crystal & symmetry & system & functional & remark & result \\
\hline
willemite-II Si$_3$N$_4$ & - & neutral vacant Si site, 28-atom cell, Si-rich & PBE+D3 & doubtful: it includes the strain energy of another functional's geometry & formation energy 10.30 eV \\
Sr$_2$CuO$_3$(001) slab & Immm, orthorhombic & 12.7 Å film & PET-MAD-S 1.6 (machine-learned potential) & - & surface energy 0.65 J/m2 \\
Si$_5$C$_3$Ge$_2$(100) slab & C2, monoclinic & 15.3 Å film & RPBE & - & electron affinity 4.07 eV \\
RuPdSi$_4$(11-20) slab & R-3m, rhombohedral & 6.1 Å film & r2SCAN meta-GGA & - & density of states within about 0.2 eV of the Fermi level 0.423 states/eV per atom \\